{"compound": "C11b Cr2Al", "space_group": "I4/mmm, tetragonal", "method": "HSE06", "remark": "doubtful: the cells may be in different spin or electronic states, so their differences needn't come from the stated change", "Young's modulus (Hill average) [GPa]": 332.1}